Computed values

Mg3ZnTe4 (space group P-43m), +1.5% biaxial strain in the (111) plane by PET-OMAD-S (machine-learned potential) => energy relative to the unstrained cell 2.987 meV/atom, mean in-plane stress, positive in tension 0.977 GPa
HfInS (space group P4/nmm) by r2SCAN+rVV10 => density of states within about 0.2 eV of the Fermi level 0.344 states/eV per atom
Fr5CuO2Po (space group P4/mmm) by DFT-PBEsol (remark: without LO-TO splitting) => highest zone-center phonon frequency 599 cm⁻¹
VO3 (space group P6322) by PBEsol+SOC (remark: doubtful: the run may have ended in a false, metastable or unconverged electronic or spin state) => density of states within about 0.2 eV of the Fermi level 0.889 states/eV per atom, largest spin moment on one atom 0.000 μB
NiAs-type SnCu, -2.4% biaxial strain in the (10-10) plane by TM => density of states within about 0.2 eV of the Fermi level 0.313 states/eV per atom, mean Fermi velocity 11.51 10⁵ m/s, mean in-plane stress, positive in tension -3.362 GPa
CsRb3Pb4Br12 (space group Pm) by DFT (r2SCAN) => hole mass (harmonic mean over directions) 1.512 m_e, highest zone-centre vibration of the computed cell 150.8 cm⁻¹, energy of mixing from CsPbBr3 and RbPbBr3 in the Pnma structure 0.164 meV/atom
RbK2TlBr4 (space group P2/m), +2.4% biaxial strain in the (001) plane by DFT (r2SCAN) => energy relative to the unstrained cell 2.410 meV/atom, mean in-plane stress, positive in tension 0.419 GPa
YScAl2N4 (space group P2/m) by DD-RSH-CAM => calculated band gap 2.0 eV